DFT results

Formula, Symmetry, Case, Functional, Remark, Result
C54 TiSi2 (131) twin boundary with interstitial boron, -, "coverage of 1.37 solute atoms per nm², with c the longest axis and a the shortest", r2SCAN meta-GGA, -, "shortest B-Si distance 1.91 Å; shortest B-Ti distance 2.29 Å; Bader charge of the B solute -2.49 e; expansion normal to the boundary, relative to the clean one 0.10 Å"
wurtzite CoO(0001) with 5.7 bridging OH per nm² (a model of cobalt's native oxide), -, "reaction [C2H3O2]* + Ru(tmm)(CO)3 → [C2H3O2]Ru(tmm)(CO)2* + CO (Ru(tmm)(CO)3 = tricarbonyl(trimethylenemethane)ruthenium) at a full inhibitor layer of acetic acid (bound by AcOH + OH* → C2H3O2* + H2O; 5.7 per nm²), less one molecule per cell,, 1.40 nm² cell, gas at 10 Pa", transition-state theory on rev-vdW-DF2//r2SCAN+rVV10, not checked against measurements; an unconfirmed saddle; this method nearly closes the oxide's gap; with estimated vibrations, log10 of the rate constant of the reaction from the adsorbed state in s⁻¹ (250 °C) -14.4
bare (110) face of tungsten, -, "reaction [S]* + Hf(NMe2)4 → NMe2* + [S]Hf(NMe2)3 (Hf(NMe2)4 = tetrakis(dimethylamido)hafnium) at a full inhibitor layer of butanethiol (bound by BuSH → C4H9* + S* + ½ H2; 2.7 per nm²), less one molecule per cell,, 1.48 nm² surface unit cell", r2SCAN+rVV10, not checked against measurements, reaction energy (from the separated reactants to the separated products) 3.45 eV
gas-phase reaction MoH2(EtCp)2 → MoH2(EtCp) + EtCp, -, -, r2SCAN+rVV10//PBE0-D3(BJ), not checked against measurements; a ground state's spin is unsure, reaction enthalpy at 298 K 468.5 kJ/mol
hydrogenated amorphous silicon carbide (SiC:H) with 42% H (modelled as Si40C44H60), -, "reaction Si-C + NH3 → Si-NH2 + H-C of one molecule with one Si-C bond, at one 1.91 Å bond picked as typical, with the attacked Si bonded to 4 C, and the leaving C to 1 H and 3 Si at angles of 107°, 111° and 115° to the bond, before the molecule comes", r2SCAN+rVV10, the glass is a bond-switching model, Bader charge of the attacked Si 2.74 e; Bader charge of the leaving C -2.11 e
bixbyite In2O3, Ia-3, "Cr on In's site, charge 0, spin 3/2, on the In site with 6 O at a mean 2.18 Å, about S6 symmetry, nucleus: Cr with 6 O at 2.05 Å, part of the defect and with the most spin", PBEsol on HSE06 geometries, "transition-metal guests' couplings missed their lab check; the orbital term is left out, and may be large", isotropic ⁵³Cr hyperfine coupling a 22.6 MHz; axial ⁵³Cr hyperfine coupling b (A∥ = a + 2b) -0.60 MHz
C, Fd-3m, "Ca on C's site, charge -1, 1 unpaired electron, no free-carrier scattering, 1e20 defects/cm³", r2SCAN + T-matrix and Boltzmann transport, this method missed its lab check on dopants that give free carriers; leaves out scattering by the defect's spin or reorientation, lattice thermal conductivity at 200 K 690 W/(m K); lattice thermal conductivity at 400 K 414 W/(m K); lattice thermal conductivity at 600 K 370 W/(m K)
"TiN/Al0.67Sc0.33N/TiN stack in short circuit ((0001)-oriented wurtzite film, Ti-terminated (111) electrodes)", -, "8 cation planes thick, ordered alloy with zigzag chains of the rarer cation, rock-salt TiN strained to fit the film, abrupt single-domain model, with 1/3 N removed for each outermost cation at its top interface, at the top electrode", PBEsol with a finer k-mesh on r2SCAN+rVV10 geometries, the same calculation in r2SCAN+rVV10 missed its lab check; the electrode is strained by up to 5.6%; a band edge may be pinned at the Fermi level; includes any change in the interface's bonding, change in the electron barrier on polarization switching (pointing away from the electrode minus toward it) -0.15 eV
gas-phase addition MoO2(acac)2 + H2O → MoO(acac)2(OH)2, -, acac: acetylacetonate, transition-state theory with Eckart tunneling on PW6B95-D3(BJ)//ωB97X-D3(BJ), not checked against measurements; may be far slower at low pressure, "log10 of the rate constant in cm³ molecule⁻¹ s⁻¹ (100 °C, high-pressure limit) -30.1; log10 of the rate constant in cm³ molecule⁻¹ s⁻¹ (200 °C, high-pressure limit) -26.8; log10 of the rate constant in cm³ molecule⁻¹ s⁻¹ (300 °C, high-pressure limit) -24.6; log10 of the rate constant in cm³ molecule⁻¹ s⁻¹ (400 °C, high-pressure limit) -23.0"
Ir(CH2CHCH)(CO)3 adsorbed on the Al/Ir termination of IrAl(110), -, -, rev-vdW-DF2, this method missed its lab check, "formation energy (against Ir(s), CH4(g), H2O(g) and H2(g)) 6.80 eV"
isolated system of one neutral boron atom and one neutral chromium atom, -, "lowest state found, impact parameter b = 0, vs. E_cm", scalar-relativistic CCSD(T), not checked against measurements, distance of closest approach (at 1 eV) 1.443 Å; distance of closest approach (at 3 eV) 1.312 Å; distance of closest approach (at 10 eV) 1.106 Å; distance of closest approach (at 30 eV) 0.903 Å; distance of closest approach (at 100 eV) 0.689 Å; distance of closest approach (at 300 eV) 0.4981 Å
anosovite-type Ta3N5, -, "substitutional Si impurity at the Ta site (Si(Ta)), Wyckoff position 8f, coordinated by 6 N at 2.09 Å on average", HSE06 hybrid DFT, -, "distance from the Si atom to its nearest neighbour, N (charge +3) 1.77 Å; displacement of the Si atom from the lattice site (charge +3) 0.63 Å; distance from the Si atom to its nearest neighbour, N (charge -1) 1.75 Å; displacement of the Si atom from the lattice site (charge -1) 0.22 Å"
Ge-I, -, "native Ge interstitial (Ge(i)), spin magnetic moments of 0 and 1 μB in charge states +2 and +1, respectively", DD-r2SCAN, one charge is never the lowest (negative U), mass-weighted displacement ΔQ between the charge states (+2/+1) 10.64 amu^½ Å; largest displacement of an atom between the charge states (+2/+1) 0.90 Å
Si2H6 on the (0001) surface of ruthenium precovered with 5.9 oxygen atoms per nm², -, 1.02 nm² surface supercell, r2SCAN+rVV10//rev-vdW-DF2, the same calculation in rev-vdW-DF2 missed its lab check on clean surfaces; an adsorbate has partly split; it may split as it lands, adsorption energy (negative if bound) -4.63 eV
the reaction C2H5* → CH3* + CH2* on Hf/N-terminated HfN(100), -, -, RPBE//rev-vdW-DF2, the program warned about an electronic state, activation barrier from the adsorbed reactant 1.97 eV
"Ge-substituted β-Ga2O3 (C2/m, Ge on Ga sites, Ge/(Ge+Ga) = 4.17 at.%, 1.6×10²¹ cm⁻³)", -, "neutral dopant in a periodic supercell, site coordinated by 4 O, undoped r2SCAN lattice parameters, C_s site symmetry, without SOC", r2SCAN meta-GGA, "not checked against measurements; another form is close in energy, and other methods may prefer it", Fermi level above the conduction band edge (undoped host with as many electrons in jellium) 1.364 eV
Al2CuIr, Cmme, "r²SCAN meta-GGA geometry, axes labelled b, c, a from longest to shortest", HSE06 hybrid DFT, -, mean Fermi velocity 6.57 ×10⁵ m/s
pseudomorphic Al0.25Ga0.75As/GaAs(001), -, As atom (bonded to 1 Al at 2.45 Å and 3 Ga at 2.46 Å; 7.8 Å into the Al0.25Ga0.75As from the interface) in a stack, PBEsol ΔSCF on HSE06 geometries, atoms' shifts narrowly missed their lab check; one small model of the interface; the alloy is an ordered stand-in; includes this model's interface dipole, core-level As 3d binding-energy shift (relative to the mean line inside the GaAs) -0.03 eV; initial-state part of the As 3d shift (relative to the mean line inside the GaAs) -0.09 eV; final-state (screening) part of the As 3d shift (relative to the mean line inside the GaAs) 0.06 eV
H-terminated GaN(0001) apart from the reaction site, -, "reaction C2H5* → C2H5(g) (desorption of a radical) at a surface Ga atom, θ_H = 0.75 ML, neighbouring Ga site occupied by H, cell area 1.05 nm²", r2SCAN+rVV10, -, length of the Ga-C bond before it breaks 1.98 Å
gaseous W(CO)4(SMe2)⁻, -, anion of: tetracarbonyl(dimethyl sulfide)tungsten, ωB97M-V//ωB97X-D3(BJ), -, ground-state spin multiplicity 2
amorphous 2:1:1 indium-gallium-zinc oxide, -, "H atom (of a hydroxyl; nearest O at 0.967 and 2.56 Å; its O has In at 2.17 Å (which has 6 O), In at 2.25 Å (6 O), In at 2.29 Å (6 O)) at interstitial H (charge +1; as a hydroxyl; nearest metals In at 2.7 Å, In at 2.7 Å, In at 2.8 Å, In at 3.2 Å and Ga at 3.4 Å)", HSE06 on r2SCAN geometries, "such values missed their lab check, which had only other elements; a learned potential made the glass", quadrupole coupling C_Q of ²H 0.301 MHz; field-gradient asymmetry η 0.03
the reaction Mo(NH2)(CO)* → Mo(NH2)* + CO* on Mo/N-terminated β-Mo2N(001), -, -, RPBE//rev-vdW-DF2, this method puts whole depositions too far uphill, reaction energy (each species adsorbed separately) 0.50 eV
hydroxylated (-111) surface of monoclinic HfO2 with 2.3 terminal and 2.3 bridging OH groups per nm², -, "N atom (in C6H15HfN2; bonded to 2 C and Hf, and to Hf of the surface; N-C 1.46 to 1.49 Å, N-Hf 2.15 Å, N-surface Hf 2.27 Å) of the adsorbed product of the step O-Hf(NEtMe)3* → O-Hf(NEtMe)(NMeCHMe)* + HNEtMe (earlier: Hf(NEtMe)4 binds at O-H and loses NEtMe as HNEtMe), 0.76 nm⁻² coverage", r2SCAN+rVV10, the product may have lower forms, height above the adsorbate-free surface's top heavy atom 0.5 Å
gas-phase ion-pair formation e⁻ + InF3(py) → InF2(py)⁺ + F⁻ + e⁻, -, py: pyridine, ωB97M-V//ωB97X-D3(BJ), not checked against measurements, thermochemical threshold energy at 0 K 8.34 eV
"Si(100)-p(2×2) (clean, buckled dimers)", -, "Si atom (bonded to F and 3 C) of intact adsorbed SiMe3F, 0.85 nm⁻² coverage", r2SCAN ΔSCF on r2SCAN+rVV10 geometries, "not checked against measurements; at best metastable, as a reacted form is lower", initial-state part of the Si 2p3/2 shift (relative to Si bonded to F and 3 C in gaseous SiMe3F) 1.82 eV
amorphous InGaZnO4 with a surface OH density of 6.9 nm⁻², -, "Cl atom (in ClMoO2; bonded to Mo; accepting an H bond from O) of the adsorbed product of the step O-H* + MoO2Cl2 → O-MoO2Cl* + HCl, 0.86 nm⁻² coverage", PBEsol ΔSCF on r2SCAN+rVV10 geometries, "its lab check passed, but had no case like this; one small patch, and a learned potential made the glass; the surface is metastable, as it has a lower form; the product may have lower forms", "core-level Cl 2p3/2 binding energy (from the vacuum level of the adsorbate-free surface, calibrated to one measured line) 204.29 eV"
"ZnO(10-10) (wurtzite, clean surface)", -, "surface Zn atom (bonded to 3 O, and to O of the adsorbate; 0.1 Å above the adsorbate-free surface's top heavy atom; one of 2 alike) beside the adsorbed product of the step MoO2Cl* → MoO2* + Cl* (earlier: MoO2Cl2 dissociates at its bond to Cl), 0.75 nm⁻² coverage", r2SCAN on r2SCAN+rVV10 geometries, the product may have lower forms, "Bader charge of Zn (ground state) 1.30 e; Bader charge of Zn (with the core hole, counting its charge) 1.89 e"
amorphous In-Ga-O with In:Ga = 3:1, -, "O atom (bonded to 3 In at 2.10 to 2.22 Å), pristine structure from quench run 2", r2SCAN with semicore states, such values missed their lab check; a learned potential made the glass, quadrupole coupling C_Q of ¹⁷O 4.57 MHz
tetragonal (P42/nmc) Hf0.5Zr0.5O2 with Ce on 6.25% of the cation sites, -, "clamped to the polar phase's (001) plane at -3% biaxial strain, in its own lowest orientation, one quasi-random Hf15Zr15Ce2O64 cell", r2SCAN+rVV10, -, density 8.411 g/cm³; effective polar phonon frequency 213 cm-1
Al(111) at zero adsorbate coverage, -, "etch step NF3(g) → F (on 1 Al) + NF2 (on 2 Al) (NF3 breaking its N-F bond), surface unit cell of 1.10 nm²", transition-state theory on r2SCAN+rVV10, not checked against measurements, "log10 of the rate of crossing the barrier in s⁻¹ (from the gas at 1 Torr, per free site, 25 °C) 2.7; log10 of the rate of crossing the barrier in s⁻¹ (from the gas at 1 Torr, per free site, 250 °C) 3.1; log10 of the rate of crossing the barrier in s⁻¹ (from the gas at 1 Torr, per free site, 600 °C) 3.5; log10 of the rate constant of crossing the barrier in s⁻¹ (from the adsorbed state, 25 °C) 11.2"
ordered Hf0.5Zr0.5O2, Pc, "substitutional S impurity at the O site (S(O)), alloy with ordered site occupancies, energetically preferred defect structure taken separately for each charge", HSE06 hybrid DFT, not checked against measurements, change in formation energy at a hydrostatic volume change of -1.5% (charge 0) 190 meV; change in formation energy at a hydrostatic volume change of +1.5% (charge 0) -187 meV; change in formation energy at -2% biaxial strain in the (001) plane (charge 0) 457 meV; change in formation energy at +2% biaxial strain in the (001) plane (charge 0) -418 meV; change in formation energy at -1% strain under uniaxial stress along [100] (charge 0) 74 meV; change in formation energy at +1% strain under uniaxial stress along [100] (charge 0) -70 meV
2H-MoS2, P63/mmc, substitutional Sn impurity at the S site (Sn(S)), r2SCAN+rVV10 with HSE06 band edges, -, highest stable charge 1 e; lowest stable charge -2 e